Computed values

At the DFT-r2SCAN level, B11 C1 K2 [I4mm, No. 107] shows a density of B p states at the Fermi level of 0.116 per eV per atom of any kind.